Computed values

- Mo1 N1 (Pnma), vacancy-mediated Ni diffusion, on the Mo site, paired with a V_Mo, axes b < c < a: optB86b-vdW on r2SCAN geometries (remark: not checked against measurements; the perfect host can distort, which makes this less sure) solute-vacancy binding energy (positive if they attract) 0.38 eV
- B2 Ta1 (P6/mmm), vacancy-mediated Co diffusion, Ta-site substitutional–vacancy pair, vacancy also on the Ta site: RPBE on r2SCAN geometries (remark: not checked against measurements) solute-vacancy binding energy (positive if they attract) -0.25 eV
- Al2 Cu1 (I4/mcm), vacancy-mediated Ag diffusion, Al-site substitutional–vacancy pair, vacancy also on the Al site: PBEsol on r2SCAN geometries (remark: not checked against measurements) solute-vacancy binding energy (positive if they attract) 0.31 eV
- N1 Ti2 (P42/mnm), vacancy-mediated Li diffusion, Ti-site substitutional–vacancy pair, vacancy also on the Ti site: RPBE on r2SCAN geometries (remark: not checked against measurements) solute-vacancy binding energy (positive if they attract) 0.24 eV